crystal; symmetry; method; remark; relative energy vs. Pmm2 ordering [meV per atom]
Sc2AlInN4; Fmmm; PBE; doubtful: it includes the strain energy of another functional's geometry; 8.161